Computed values

[MACE-MPA-0 (machine-learned potential)] Sn3GeN2 (space group P63/mmc): lowest zone-center optical phonon frequency (negative if imaginary) = -161.3 cm^-1
[r²SCAN+D3(BJ)] C12H14N4O6Zn (space group P-1), at 0.5 GPa: lowest zone-center optical phonon frequency (negative if imaginary) = 37.18 cm^-1
[PET-OMat-S (machine-learned potential)] Pd-Pt-Ni compound PdPt6Ni5 (space group Immm, orthorhombic): lowest zone-center optical phonon frequency (negative if imaginary) = 72.48 cm^-1
[PBEsol] Sr-Cd-Al compound Sr2CdAl7 (space group P-4m2, tetragonal): lowest zone-center optical phonon frequency (negative if imaginary) = 56.45 cm^-1
[PBEsol] BaSiSe3 (space group C2/m, monoclinic): lowest zone-center optical phonon frequency (negative if imaginary) = 33.45 cm^-1, ⟨ε∞⟩ = 6.493, direction-averaged n(0) = 2.548
[PBEsol] CaLa2GeO6 (space group R-3, rhombohedral): lowest zone-center optical phonon frequency (negative if imaginary) = 92.15 cm^-1, ⟨ε∞⟩ = 4.687, direction-averaged n(0) = 2.165, ne − no = -0.072
[PET-OMat-S (machine-learned potential)] Sr-Y-Ag compound SrY4Ag5 (space group P4/mmm, tetragonal): lowest zone-center optical phonon frequency (negative if imaginary) = 32.41 cm^-1
[rVV10] C16H28AgN2O2 (space group C2/c): lowest zone-center optical phonon frequency (negative if imaginary) = 21.79 cm^-1
[PET-OMat-S (machine-learned potential)] Mg-Pt-Pd compound Mg2PtPd3 (space group Cmmm, orthorhombic): lowest zone-center optical phonon frequency (negative if imaginary) = 95.10 cm^-1
[PET-OMat-S (machine-learned potential)] Zn4Sn2Te3Se3 (space group C2/m): lowest zone-center optical phonon frequency (negative if imaginary) = -107.5 cm^-1
[EAM (force field)] Co-Ni-Cu compound Co3Ni2Cu2 (space group C2/m, monoclinic): lowest zone-center optical phonon frequency (negative if imaginary) = 109.7 cm^-1
[PBEsol] Ga5PAs3Sb (space group Imm2, orthorhombic): lowest zone-center optical phonon frequency (negative if imaginary) = 49.26 cm^-1